Computed values

Calculations on Hf2TiSb (hafnium titanium antimonide) (P4/mmm, no. 123) with PBEsol yield a net magnetization of 0.03 Bohr magnetons per atom.